formula, space group, case, functional, remark, result
trigonal NaLiSiH₆, P312, "neutral vacant Li site (Va(Li)), 72-atom host supercell", MS2, -, total spin moment m_s of the cell 1 Bohr magnetons; maximum spin magnetic moment on a single atom 0.041 Bohr magnetons
post-perovskite MgGeO3, Cmcm, "Ru substituting for Ge, 1 in 6", PBEsol, -, total spin moment m_s of the cell 2 Bohr magnetons
orthorhombic ZnSiN₂, Pna2₁, "Ge incorporated on the N sublattice (Ge(N)) (site 2 of 2), on 1 of 16 sublattice sites", vdW-DF-cx, -, total spin moment m_s of the cell 1 Bohr magnetons; maximum spin magnetic moment on a single atom 0.400 Bohr magnetons
indium gallium zinc oxide (InGaZnO4), R3m, "Er-on-In substitution, 1 of 4 replaced", TASK, -, total spin moment m_s of the cell 3 Bohr magnetons; maximum spin magnetic moment on a single atom 2.915 Bohr magnetons
rhombohedral La₃Mn₂Sb₃O₁₄, R3̄m, "Ge incorporated on the Sb sublattice (Ge(Sb)), on 1 of 6 sublattice sites", HISS, -, total spin moment m_s of the cell 19 Bohr magnetons
monoclinic Cs₂K₂OsO₄, C2/m, "In incorporated on the Os sublattice (In(Os)), on 1 of 4 sublattice sites", r²SCAN+D3(BJ)-ATM, -, total spin moment m_s of the cell 5 Bohr magnetons; maximum spin magnetic moment on a single atom 0.837 Bohr magnetons
BaMnCO3F2, P63/m, "Cl substituting for O, 1 in 18", mBEEF, -, total spin moment m_s of the cell 29 Bohr magnetons; maximum spin magnetic moment on a single atom 4.594 Bohr magnetons
trigonal Ga₃AlP₄, P3m1, "neutral vacant Ga site (Va(Ga)) (site 6 of 6), 48-atom host supercell", r²SCAN+D3(BJ), doubtful, total spin moment m_s of the cell 0.990 Bohr magnetons
orthorhombic Cd₃ZnSn₂O₈, Imm2, "Ga incorporated on the Sn sublattice (Ga(Sn)), on 1 of 4 sublattice sites", r2SCAN, -, total spin moment m_s of the cell 1 Bohr magnetons; maximum spin magnetic moment on a single atom 0.177 Bohr magnetons
double perovskite MgLa₂GeO₆, -, "Ca incorporated on the La sublattice (Ca(La)), on 1 of 8 sublattice sites", r2SCAN, -, total spin moment m_s of the cell 0.956 Bohr magnetons; maximum spin magnetic moment on a single atom 0.047 Bohr magnetons
Mg₂MnI₆, -, "neutral vacant I site (Va(I)) in a sheet, 36-atom host supercell", optPBE-vdW, -, total spin moment m_s of the cell 19 Bohr magnetons; maximum spin magnetic moment on a single atom 4.217 Bohr magnetons
Ba2SrB2O6, C2/m, "neutral Ba vacancy, 33-atom cell", r2SCAN, -, total spin moment m_s of the cell 2 Bohr magnetons; maximum spin magnetic moment on a single atom 0.174 Bohr magnetons